NiSi2 (Fm-3m), (111) surface, 15.6-Å-thick slab by PBEsol -> work function 4.62 eV; vs experimental value: NiSi2 (Fm-3m): work function = 5.03 eV
ZnCd2Cl6 (C2/m) by PBE+D3(BJ) -> lattice constant a 11.93 Å, lattice constant b 3.746 Å, lattice constant c 10.45 Å, density 3.888 g/cm³, mean distance to the nearest neighbour 2.550 Å, β of the conventional cell 113.1 °
ordered In0.75Ga0.25S (P3m1) by PET-OMat-S+D3(BJ) (machine-learned potential) -> formation energy -0.61 eV per atom
Te2GeO6 (P21/c), (010) surface, 6.9 Å film by PBEsol -> mean distance to the nearest neighbour 1.909 Å, distance between the film's outermost nuclei 4.921 Å, shortest distance between two atoms 1.828 Å
NiGe, (100) film, about 8 Å thick, with Al for the outermost Ge by PBE -> density of states within about 0.2 eV of the Fermi level 0.563 states/eV per atom
AgY2KO4 (C2/m), (010) surface, 8.6-Å-thick slab by PBE (remark: doubtful: it includes the strain energy of another functional's geometry) -> surface energy 1.03 J/m²
ordered SrSe0.75S0.25 (Pm-3m), neutral native S interstitial (S_i), 32-atom simulation cell by PBE0@PBE -> calculated widest gap near the Fermi level 3.859 eV, calculated gap between filled and empty levels 3.859 eV
TiZrSrBaO6 (F-43m) by WC (remark: doubtful: the cell and its end members may not have kept one structure) -> energy of mixing from Ba2ZrTiO6 and Sr2ZrTiO6 in the Fm-3m structure 3.801 meV/atom